In8BiAs7 [F-43m, No. 216] by r²SCAN -> magnetic moment per atom 0.0 Bohr magnetons per atom
InSn3Bi [P2_1/m, No. 11] by r2SCAN+rVV10 -> magnetic moment per atom 0.0 Bohr magnetons per atom
Sc4AsTe3 [P-3m1, No. 164] by r2SCAN+rVV10 -> magnetic moment per atom 0.0 Bohr magnetons per atom
Hf3CuN [Cmcm] by r²SCAN -> magnetic moment per atom 0.0 Bohr magnetons per atom
ThCr2Si2-type LaCo2Si2 [I4/mmm] by r²SCAN -> magnetic moment per atom 0.0 Bohr magnetons per atom
LaBiSb [Cmce, No. 64] by r2SCAN+rVV10 -> magnetic moment per atom 0.0 Bohr magnetons per atom
Fe4GaAl3 [Pmmm] by r²SCAN -> magnetic moment per atom 0.0 Bohr magnetons per atom
Ba5CdZn2 [I4/mcm] by r2SCAN+rVV10 (remark: the magnetic order is undecided) -> magnetic moment per atom 0.1 Bohr magnetons per atom
K2Hg3Ge2S8 [C2, No. 5] by r2SCAN+rVV10 -> magnetic moment per atom 0.0 Bohr magnetons per atom
tetragonal ZrOS [P4/nmm] by r²SCAN -> magnetic moment per atom 0.0 Bohr magnetons per atom
CsNa2AsO4 [I-42m] by r2SCAN+rVV10 -> magnetic moment per atom 0.0 Bohr magnetons per atom
TaMo2C2 [R-3m, No. 166] by r²SCAN -> magnetic moment per atom 0.0 Bohr magnetons per atom
Zr3Co2In3 [P-62m, No. 189] by r²SCAN -> magnetic moment per atom 0.0 Bohr magnetons per atom
Ho2Cu4GaSi3 [P4mm, No. 99] by r²SCAN (remark: 4f moments left out) -> magnetic moment per atom 0.0 Bohr magnetons per atom
ScAsO3 [R3m] by HSE06 -> magnetic moment per atom 0.0 Bohr magnetons per atom
Zr6ON [P-31c, No. 163] by r²SCAN -> magnetic moment per atom 0.0 Bohr magnetons per atom